Computed values

Formula  Symmetry  Method  Permittivity at 633 nm (ε1)  Permittivity at 633 nm (ε2)
monoclinic InZnPtLa2  No. 11  r2SCAN meta-GGA  -1.2  19